DFT results

| Formula | Space group | Case | Method | Remark | Result | observed |
|---|---|---|---|---|---|---|
| Al<sub>4</sub>BAs<sub>5</sub> | Imm2, No. 44 | - | PBEsol | - | density ρ 3.923 g/cc; mean nearest-neighbour (NN) spacing 2.310 Å; a-axis lattice constant 3.866 Å; b-axis length 19.53 Å; c lattice constant 5.533 Å; average nearest-neighbor distance for arsenic atoms 2.255 Å | - |
| Ta2O5 | Cmmm | (010) surface, 6.4 Å film | PBEsol | doubtful: it includes the strain energy of another functional's geometry | specific surface energy 0.74 J/m^2 | - |
| TaNbAl6 | P4/mmm | neutral Al vacancy (next to 8 Al and 4 Nb), 32-atom cell | PBEsol | - | D(E) averaged from about 0.4 eV below to about 0.4 eV above E<sub>F</sub> 0.304 states/eV per atom | - |
| Cd<sub>3</sub>ZnS<sub>4</sub> | Amm2, No. 38 | - | RPBE | doubtful: it includes the strain energy of another functional's geometry | ΔH<sub>f</sub> -0.63 eV per atom | - |
| HfZr<sub>3</sub>O<sub>8</sub> | Pmm2, No. 25 | neutral O vacancy defect (Vac<sub>O</sub>) (site 4 of 6), 24-atom supercell, referenced to the pure elements | MACE-MPA-0 (machine-learned potential) | - | defect formation enthalpy ΔH<sub>f</sub> 5.73 eV | - |
| α-quartz silica | P3<sub>2</sub>21, No. 154 | - | WC | doubtful: it includes the strain energy of another functional's geometry | ΔH<sub>f</sub> -2.84 eV per atom | formation enthalpy = -911 kJ/mol (α-quartz, 298 K) |
| LiZnPTe<sub>2</sub>Se<sub>2</sub> | C2, No. 5 | - | PET-OMAD-S (machine-learned potential) | - | ΔH<sub>f</sub> -0.33 eV per atom | - |
| MnP-type molybdenum monoarsenide (110) | - | 8.9 Å thick layer | PBE | - | mean nearest-neighbour (NN) spacing 2.485 Å; distance between the top and bottom atomic planes of the slab 8.559 Å; shortest interatomic distance 2.403 Å | - |